Computed values

crystal, space group, method, result
Ag8Ba3Pt7, "P-62m, hexagonal", r²SCAN, crystal density 11.78 g cm⁻³; signed distance to the hull of all other phases (positive above) 32 meV atom⁻¹; crystal binding energy relative to isolated atoms 4.23 eV per atom; N(EF) 0.25 per eV per atom
PbTe3Y4, "I4/mmm, tetragonal", r2SCAN+rVV10, crystal density 6.67 g cm⁻³; signed distance to the hull of all other phases (positive above) 1 meV atom⁻¹; crystal binding energy relative to isolated atoms 4.92 eV per atom; N(EF) 0.39 per eV per atom
SiW2, "Fddd, orthorhombic", r²SCAN, crystal density 15.18 g cm⁻³; signed distance to the hull of all other phases (positive above) 1 meV atom⁻¹; N(EF) 0.39 per eV per atom
COZr2, "R-3m, rhombohedral", r²SCAN, crystal density 6.90 g cm⁻³; signed distance to the hull of all other phases (positive above) 27 meV atom⁻¹; crystal binding energy relative to isolated atoms 7.43 eV per atom; N(EF) 0.26 per eV per atom